(101)-oriented alpha-cristobalite SiO<sub>2</sub> with a silanol number of 4.9 OH/nm2 (all single silanols), reaction O-As(NMe2)2* + H2O → O-As(NMe2)(OH)* + HNMe2 (co-reactant's ligand exchange; following O-H* + As(NMe2)3 → O-As(NMe2)2* + HNMe2; the grafted As is bonded to one O of the surface), simulation box cross-sectional area: 1.63 nm2 by transition-state theory on HSE06-D3(BJ)//r2SCAN+rVV10 (remark: r2SCAN+rVV10 missed its lab check on barriers) -> log10(r/s⁻¹) per free site from the gas at 1 Torr and 100 °C -5.0, log10(r/s⁻¹) per free site from the gas at 1 Torr and 200 °C -3.6, log10(r/s⁻¹) per free site from the gas at 1 Torr and 300 °C -2.6, log10(r/s⁻¹) per free site from the gas at 1 Torr and 400 °C -1.9, log_10 k(100 °C) for barrier crossing by the adsorbed reactant (k in s⁻¹) -3.9, log_10 k(200 °C) for barrier crossing by the adsorbed reactant (k in s⁻¹) -0.4